Calculated properties

Formula & Space group & Theory & Heat of formation [eV atom⁻¹] \\
\hline
C$_{2}$H$_{18}$MnN$_{2}$O$_{12}$S$_{2}$ & P$\bar{1}$ & r2SCAN+U+rVV10 & -1.02 \\